Calculations on CsSb2O4(PO4) (#12) with r2SCAN yield a mean net atomic charge of Cs from Bader analysis of 0.92 e, a mean net atomic charge of Sb from Bader analysis of 3.15 e, a mean net atomic charge of P from Bader analysis of 3.90 e and a mean net atomic charge of O from Bader analysis of -1.39 e.

Calculations on ZnCrO3 (#15) with r2SCAN+U yield an effective hole mass along the ab-plane normal of 1.1 mₑ, a m_h* along a of 7.9 mₑ and a m*_h,b of 17 mₑ.

With r2SCAN, we obtain for Y5ScAl6 (Immm) an E_f of -0.43 eV atom⁻¹.

With r2SCAN shifted to the HSE06 gap, we obtain for LiZnPO4·H2O (#33) a zero-frequency electronic refractive index of 1.55, a clamped-ion dielectric permittivity ε(∞) of 2.40, a real part of the complex refractive index at 589 nm of 1.56, an optical anisotropy Δn in the long-wavelength limit of 0.019, an optical anisotropy Δn (589 nm) of 0.020 and a V_d of 75.